Calculations on AuLiSb [P-43m] with DFT-LDA yield a DOS near EF (about ±0.4 eV) of 0.426 states/eV per atom, a highest Γ-point phonon frequency of the simulation cell of 323.1 cm^-1 and a total energy with respect to the F-43m-ordered phase of 101.7 meV/atom.